Computed values

Task: estimate the r2SCAN result for a defect pair of Hf incorporated on the Si sublattice and a vacant O site (HfSi–VO) in α-quartz silicon dioxide (q = 0) (remark: the vacancy's electrons may be shared out unevenly).
Answer: Bader effective charge of an individual Si atom at a distance of 3.4 Å from the defect center 3.22 e, Bader effective charge of an individual O atom at a distance of 3.4 Å from the defect center -1.62 e, Bader effective charge of an individual O atom at a distance of 3.5 Å from the defect center -1.62 e, Bader effective charge of an individual O atom at a distance of 3.6 Å from the defect center -1.62 e, Bader effective charge of an individual Si atom at a distance of 3.7 Å from the defect center 3.23 e and Bader effective charge of an individual Si atom at a distance of 3.8 Å from the defect center 3.22 e

Task: estimate the r2SCAN on r2SCAN+rVV10 geometries result for a surface Si atom (bonded to Cl and 2 Si, and to O of the adsorbate; 1.9 Å below the adsorbate-free surface's top heavy atom) beside reacted SO2 (inserted into a surface Si-Si bond) on Si(100)-(2×1) with the dangling bond of every dimer atom saturated by one Cl (surface coverage 0.85 nm⁻²) (remark: other products may be lower).
Answer: Bader effective charge of silicon in the ground state 1.42 e and net Bader charge of the core-ionized silicon atom, core-hole charge included 0.60 e